Q: What does r2SCAN+rVV10 give for Br-substituted hydroxylated α-Al2O3(0001), initially 15.3 bridging OH per nm², with 10.2 per nm² of them replaced by Br (1.37 nm^2 surface supercell) (remark: a rebuilt layer, which a real surface needn't reach; from a provisional projection)?
A: The ICOHP_avg,after of retained Al–O back bonds for surface Al coordinated by 1 added Br is -5.15 eV.